Calculated properties

Q: What does GGA-PBEsol give for Na2CdPbO4 in I-42m?
A: The bulk modulus K is 62 GPa.

Q: What does PET-OMAD-S (machine-learned potential) give for HgMg3O4 in Pmmm?
A: The bulk modulus K is 146 GPa.

Q: What does GGA-PBEsol give for BaO3Zn2 in Immm?
A: The bulk modulus K is 126 GPa.

Task: estimate the GGA-PBEsol result for AlNi3Pt4 in I4/mmm.
Answer: bulk modulus K 241 GPa

Task: estimate the r²SCAN result for GePtTa in P21/m.
Answer: bulk modulus K 194 GPa

Q: What does DFT-LDA give for ZrAgZn2 in Fm-3m?
A: The bulk modulus K is 132 GPa.

Q: What does GGA-PBEsol give for Fr6SSeTe2 in P3?
A: The bulk modulus K is 13 GPa.

Q: What does PET-OMat-S (machine-learned potential) give for AlCuMgNi in F-43m?
A: The bulk modulus K is 109 GPa.